| Crystal | Symmetry | System | Method | Remark | Result |
|---|---|---|---|---|---|
| HfW2TiO8 | P2/m | -2.4% biaxial strain in the (001) plane | PBEsol | - | density of states within about 0.4 eV of the Fermi energy 0.485 states/eV per atom; E_strain 10.23 meV atom⁻¹; mean in-plane stress (negative in compression) -5.874 GPa |
| IrPt₄Al₇ | P2/m, monoclinic | external pressure of 4 GPa | PBEsol | - | density of states within about 0.4 eV of the Fermi energy 0.315 states/eV per atom |
| ordered Si₃.₅Ge₀.₅C₃ | R3m, rhombohedral | - | rSCAN | - | density of states within about 0.4 eV of the Fermi energy 0.118 states/eV per atom |
| Sc2TaNbN4 | P3m1 | at 10 GPa | r²SCAN | - | density of states within about 0.4 eV of the Fermi energy 0.101 states/eV per atom |
| ZrNbSi₂ | Pm, monoclinic | - | rSCAN | - | density of states within about 0.4 eV of the Fermi energy 0.437 states/eV per atom |
| Ti₇CN₆ | R-3m, rhombohedral | - | r²SCAN | - | density of states within about 0.4 eV of the Fermi energy 0.382 states/eV per atom |
| Fe₂PCl | P4mm, tetragonal | cell parameters taken from Mn₂PCl | LDA | - | density of states within about 0.4 eV of the Fermi energy 0.723 states/eV per atom; maximum spin magnetic moment on a single atom 0.000 μ_B |
| TaMo3S8 | P-6m2 | +3% biaxial strain in the (0001) plane | GFN1-xTB (tight binding) | doubtful: it relaxed to a cell whose proportions differ from the given one's by over 8% | density of states within about 0.4 eV of the Fermi energy 0.236 states/eV per atom; E_strain 18.35 meV atom⁻¹; mean in-plane stress (negative in compression) 5.191 GPa |
| Hg₆SeTe₅ | Cmmm, orthorhombic | cell parameters taken from Cd₆SeTe₅ | LDA | - | density of states within about 0.4 eV of the Fermi energy 0.508 states/eV per atom |
| indium(III) antimonide | P6₃/mmc, hexagonal | - | revTPSS | - | density of states within about 0.4 eV of the Fermi energy 0.535 states/eV per atom; energy relative to wurtzite 67.35 meV atom⁻¹ |
| MoTiSe₃Te | P2₁/m, monoclinic | +0.5% uniaxial deformation along [100] | rev-vdW-DF2 | - | density of states within about 0.4 eV of the Fermi energy 0.351 states/eV per atom; E_strain 0.201 meV atom⁻¹; uniaxial stress (tension positive) 0.588 GPa |
| ordered PtGe₀.₅Si₀.₅ | Cm, monoclinic | - | LDA | - | density of states within about 0.4 eV of the Fermi energy 0.252 states/eV per atom |